Calculated properties

* m-hafnium(IV) oxide, Ag-on-Hf substitution, charge 0, spin 1/2, about C1 symmetry, nucleus: Ag with 4 O at 1.94 to 2.01 Å, part of the defect, 3.0 Å from the atom with the most spin: DD-PBE0 on HSE06 geometries site spin magnetisation (Voronoi-cell integration) 0.004 electrons
* monoclinic ZrO2 (P21/c), Ga on Zr's site next to a vacancy of O, charge -2, spin 1/2, on the O site with 3 Zr at a mean 2.09 Å, about C1 symmetry, nucleus: Zr with 7 O at 2.04 to 2.27 Å, 3.46 Å from the atom with the most spin: PBEsol on HSE06 geometries site spin magnetisation (Voronoi-cell integration) 0.018 electrons
* hafnium zirconate (No. 7), Ta-Al pair (Ta(Hf)–Al(Zr)), polar orthorhombic phase, Hf and Zr in alternate (001) planes, charge +1, spin 1/2, about C1 symmetry, nucleus: Ta with 7 O at 1.93 to 2.22 Å, part of the defect, 3.25 Å from the atom with the most spin: DD-PBE0 on HSE06 geometries (remark: a lower, rearranged state exists) site spin magnetisation (Voronoi-cell integration) -0.003 electrons
* 4H-carborundum, P-Mg pair (P(Si)–Mg(Si)), 4H polytype, charge 0, spin 1/2, on the quasi-cubic site of Si and the quasi-cubic site of Si, about C1 symmetry, nucleus: Si with 4 C at 1.85 to 1.91 Å, 1.85 Å from the atom with the most spin: DFT-HSE06 site spin magnetisation (Voronoi-cell integration) 0.003 electrons, s contribution to the site's PAW-sphere spin magnetisation -0.003 electrons, spin-up minus spin-down p occupation in the atom's PAW sphere -0.007 electrons, Nd↑ − Nd↓ in the atom's PAW sphere 0.010 electrons